Computed values

* Li2CuPb in F-43m: PBEsol with the coupling to phonons γ 3.30 mJ/(mol K²)